Calculated properties

According to r²SCAN, Mg on Hf's site next to interstitial H in HfZrO4 (space group Pc) (net spin 0 μB at charge +1 and 1 μB at charge 0) (remark: one charge is never the lowest (negative U); one vibration describes it poorly; from an extrapolated curve; such values missed their lab check) has a Huang–Rhys factor in charge state +1, starting from the geometry of charge state 0 of 30 and a Huang–Rhys factor in charge state 0, starting from the geometry of charge state +1 of 120.